Computed values

When the pre-addition complex of MoOF4 with CH3OH en route to Mo(CH3O)(OH)F4 in the gas phase (singlet) is calculated with ωB97X-D3(BJ), the H–O distance (bond broken in the reaction) is 0.97 Å, the MBO of the H–O bond that breaks in the reaction is 0.92, the r(Mo–O) for the bond made in the reaction is 2.21 Å, the MBO of the Mo–O bond that forms in the reaction is 0.41, the r(H–O) for the bond made in the reaction is 3.38 Å and the MBO of the H–O bond that forms in the reaction is 0.00. We ran ωB97X-D3(BJ) on the product complex of the gas-phase silylation Ni(acac)2 + SiH4 → Ni(SiH3)(acac) + Hacac (triplet; Hacac: acetylacetone (enol), acac: acetylacetonate) and found that its r(H–O) for the bond made in the reaction is 1.00 Å and its MBO of the H–O bond that forms in the reaction is 0.90. When the reactant complex of the gas-phase reaction Ru(C2H5)Cp(CO) + SiF(OH)(OSiH3)2 → RuH(OSiF(OSiH3)2)(C2H5)Cp(CO) (singlet; second reactant: a molecular model of a silanol beside a fluoride; surface modeled: silica) is calculated with ωB97X-D3(BJ), the H–O distance (bond broken in the reaction) is 0.98 Å, the MBO of the H–O bond that breaks in the reaction is 0.87, the r(Ru–H) for the bond made in the reaction is 2.53 Å, the MBO of the Ru–H bond that forms in the reaction is 0.03, the r(Ru–O) for the bond made in the reaction is 3.49 Å and the MBO of the Ru–O bond that forms in the reaction is 0.00.